DFT results

r2SCAN meta-GGA gives Sc2InGa2N5 in C2/m a calculated band gap of 2.5 eV.
HSE06 hybrid DFT predicts that a (11-20)-oriented surface of BaGa4Pd2Rh in R-3m, no. 166 (6.4 Å thick) has a calculated band gap of 0.0 eV.
DFT (PBEsol) predicts that the (11-20) surface of YGaN2 in P3m1 (5.3 Å film) has a calculated band gap of 1.1 eV.
r²SCAN+rVV10 predicts that a free-standing 2D crystal of PtS6SnTi in Cm, no. 8 (layer count 2) has a calculated band gap of 1.1 eV.
HSE06 hybrid DFT predicts that RbNaSe in P4/nmm has a calculated band gap of 2.9 eV.
HSE06 hybrid DFT gives the (110) surface of CaCuBi in F-43m (7.0 Å film) a calculated band gap of 0.7 eV.
HISS predicts that a (0 1 0)-oriented surface of MoTi4 in P2_1/m, no. 11 (8.7 Å thick) has a calculated band gap of 0.0 eV.
DFT (PBEsol) gives the (11-20) surface of MgPbSe2 in R3m (10.0 Å film) a calculated band gap of 1.5 eV.